Simulation summary

Within r2SCAN+rVV10, atomic Cl adsorbed on α-quartz SiO2(0001) with 9.7 geminal silanols per nm² (surface concentration 0.70E14 cm-2) is found to have a net Bader charge of the adsorbate of -0.16 e, an adsorption-induced change in vacuum level, ΔE_vac of 0.13 eV and a magnitude of the net Hirshfeld spin moment on the adsorbate of 0.75 μ_B.
CH3O adsorbed on Ir(111) was studied in rev-vdW-DF2, where its net Bader charge of the adsorbate equals -0.39 e, its work function change upon adsorption at one adsorbate per 1.03 nm² equals -0.73 eV and its highest harmonic vibrational frequency of the adsorbate equals 3027 cm^-1.
NF3 on H-terminated 4H-SiC(0001), all top-layer Si dangling bonds capped by H (coverage 1.02 × 10¹⁴ cm⁻², molecular state) was studied in r2SCAN+rVV10, where its net Bader charge of the adsorbate equals -0.02 e and its adsorption-induced change in vacuum level, ΔE_vac equals -0.09 eV.
CoCp2 adsorbed on hydroxylated monoclinic HfO2(-111), with 2.3 terminal OH, 2.3 bridging OH and 2.3 H2O per nm² (coverage 0.76 × 10¹⁴ cm⁻², molecular state) was studied in r2SCAN+rVV10, where its net Bader charge of the adsorbate equals 0.08 e, its adsorption-induced change in vacuum level, ΔE_vac equals -0.49 eV and its magnitude of the net Hirshfeld spin moment on the adsorbate equals 0.95 μ_B.